Calculated properties

Crystal & Space group & Case & Theory & Remark & Result \\
\hline
Ag$_{4}$Au$_{5}$Cu & P2/m, monoclinic & - & EAM (force field) & - & atomic volume 16.3 Å³ per atom \\
Sc$_{4}$CoSb (110) surface & C2/c, monoclinic & slab thickness = 12.8 Å & PBEsol+U & - & workfunction 3.66 eV \\
Na2CN2 & C2/m & (100) surface, 11.8 Å film & SOGGA & doubtful: it includes the strain energy of another functional's geometry & surface energy 0.60 J/m² \\
AuNiBi & F$\bar{4}$3m, cubic & - & BLYP & - & N(E) within ~0.4 eV of E$_{F}$ 0.514 states/eV per atom \\
Zr$_{7}$CN$_{6}$ & C2/m, monoclinic & neutral V$_{\mathrm{Zr}}$ defect (site 3 of 4), 42-atom supercell, referenced to the pure elements & GGA-PBEsol & - & formation enthalpy 3.60 eV \\
IrGaAl$_{4}$ (010) surface & I4$_{1}$/amd, tetragonal & slab thickness = 6.3 Å & PET-OMAD-S (machine-learned potential) & - & surface energy 1.34 J/m² \\
Mg$_{2}$PbS$_{3}$ (11$\bar{2}$0) surface & P$\bar{3}$m1, trigonal & slab thickness = 5.7 Å & r²SCAN & - & surface energy 0.83 J/m² \\
InSbTe$_{3}$ & P2/m, monoclinic & - & DFT-LDA & - & N(E) within ~0.2 eV of E$_{F}$ 0.349 states/eV per atom \\